Calculated properties

Formula; Space group; Theory; Calculated smallest direct gap [eV]
Ba3HfZrTiO9; No. 156; M06-SX; 4.914